First-principles data

GLLB-SC predicts that SrCaHf2O6 in I-42m has a computed smallest direct gap of 7.315 eV.
GW (G₀W₀@PBE) gives cubic antiperovskite Li3OCl ((111) plane strained biaxially by +0.75%) a computed smallest direct gap of 7.155 eV.